Computed values

r2SCAN+D3(BJ) gives HfPtSSe3 (P3m1, #156) (at 1.5 GPa) a V/N of 22.0 Å^3/atom. DFT (r2SCAN) gives S8Sn3Zr (R-3m, #166) a V/N of 23.8 Å^3/atom.